Computed values

r2SCAN gives Mo2MnFe3 (P63/mmc) a mean Bader charge (Mo) of 0.27 e, a mean Bader charge (Mn) of 0.11 e and a mean Bader charge (Fe) of -0.21 e.
r2SCAN+rVV10 predicts that Ag2SbBr5 (Cm) has a mean Bader charge (Ag) of 0.46 e, a mean Bader charge (Sb) of 1.36 e and a mean Bader charge (Br) of -0.46 e.
r2SCAN predicts that Hf2AuC (P63/mmc) has a mean Bader charge (Hf) of 1.80 e, a mean Bader charge (Au) of -1.38 e and a mean Bader charge (C) of -2.23 e.
r2SCAN gives BaZn2Hf2O7 (I4/mmm) a mean Bader charge (Ba) of 1.58 e, a mean Bader charge (Zn) of 1.34 e, a mean Bader charge (Hf) of 2.70 e and a mean Bader charge (O) of -1.38 e.